Computed values

intermetallic V₈Mo₄Cr (100) [C2/m, monoclinic], 8.5 Å thick layer; r2SCAN; computed band-gap energy: 0.00 eV
intermetallic Ni₆Cu₇Al [Amm2, orthorhombic], Au(Ni) defect (site 6 of 6), with 16.7% gold; PBEsol; density of states within about 0.4 eV of the Fermi energy: 0.877 states/eV per atom; spin polarisation in the vicinity of the Fermi level: -8.64 %; largest atomic spin magnetic moment: 0.197 μB
intermetallic Pt₂AuAg₈ (001) [C2/m, monoclinic], 12.2 Å thick layer; r2SCAN; average nearest-neighbour interatomic distance: 2.782 Å; film thickness measured between the outermost atomic centers: 11.70 Å; smallest interatomic separation: 2.720 Å
Hf6AlAs2 [P-62m], (10-10) surface, 6.3 Å film; r2SCAN+SOC (remark: doubtful: it includes the strain energy of another functional's geometry); surface energy γ: 1.81 J/m^2
La₅NS₄ (112̄0) [R3̄m, rhombohedral], 7.9 Å thick layer; r2SCAN+SOC (remark: doubtful: it includes the strain energy of another functional's geometry); surface energy γ: 1.07 J/m^2
intermetallic LaIrSn (101̄0) [P6̄2m, hexagonal], 19.3 Å thick layer; r2SCAN+SOC; density of states within about 0.2 eV of the Fermi energy: 0.667 states/eV per atom
beryllium zinc telluride BeZn₂Te₃ [P3m1, trigonal], (112̄0) facet, 4.2 Å thick layer; HSE06; computed band-gap energy: 3.38 eV
Al₃Ga₅Se₇S [P3m1, trigonal], P(Se) defect (site 3 of 7), with 14.3% phosphorus; HSE06+D3(BJ); computed gap between the highest occupied and lowest unoccupied levels: 0.000 eV